Calculated properties

Q: What does r²SCAN give for YMg$_{7}$Ag$_{5}$ (space group Imm2)?
A: The free-carrier plasma frequency is 4.31 eV, the v$_{F}$,rms is 5.41 ×10⁵ m/s, the bulk resistivity × electron mean free path is 15.6 ×10⁻¹⁶ Ω m², the minimum unscreened plasma frequency is 4.24 eV, the ω$_{p}$,max is 4.45 eV and the ρλ product along the best axis is 14.4 ×10⁻¹⁶ Ω m².